Formula, Theory, Remark, Result
glassy GaGeSe (atomic ratio Ga:Ge:Se = 30:20:50), r2SCAN with HSE06's shift, "a learned potential made the glass; this method failed a lab check: Tauc gap, between like materials", calculated Tauc gap 1.11 eV
amorphous Si67Zr17Y16 oxynitride with 33% N, r2SCAN with HSE06's shift, a learned potential made the glass, calculated Tauc gap 4.10 eV; refractive index at 633 nm 1.885
glassy SiPZrOx (Si:P:Zr = 68:19:13), r2SCAN with HSE06's shift, a learned potential made the glass, calculated Tauc gap 6.33 eV; refractive index at 633 nm 1.546
"glassy Ge–Te–Se–S (15 at.% Ge, 44 at.% Te, 5 at.% Se and 36 at.% S)", r2SCAN with HSE06's shift, "a learned potential made the glass; this method failed a lab check: Tauc gap, between like materials", calculated Tauc gap 0.945 eV
amorphous Si94B6 oxynitride with 45% N, r2SCAN with HSE06's shift, a learned potential made the glass, calculated Tauc gap 5.23 eV; refractive index at 633 nm 1.712
"glassy Al-Si-Y-B-O-N (cation ratio Al:Si:Y:B = 50:28:12:10, N/(N+O) = 0.5)", r2SCAN with HSE06's shift, a learned potential made the glass, calculated Tauc gap 4.58 eV; refractive index at 633 nm 1.893
"glassy Ge–As–Te (37 at.% Ge, 6 at.% As and 57 at.% Te)", r2SCAN with HSE06's shift, "a learned potential made the glass; this method failed a lab check: Tauc gap, between like materials", calculated Tauc gap 0.334 eV
glassy Zr-O-N (N/(N+O) = 0.15), r2SCAN with HSE06's shift, a learned potential made the glass, calculated Tauc gap 3.65 eV; refractive index at 633 nm 2.330